First-principles data

formula & symmetry & method & remark & result \\
\hline
Mg3HfZr2N6 & C2/m & DFT-PBEsol & - & bulk modulus 189 GPa \\
BaLa3Pd & Pm-3m & TPSS & - & volume 40.4 Å³/atom \\
ZrSi2O6 & P-31m & DFT-PBEsol & - & hole mass (harmonic mean over directions) 1.652 m_e; shear modulus (Hill average) 142.8 GPa; Young's modulus (Hill average) 361.5 GPa; elastic constant C11 483.1 GPa; elastic constant C12 168.8 GPa \\
HfTiGe2O8 & I-4 & DFT-PBEsol & without LO-TO splitting & top optical phonon 778 cm-1 \\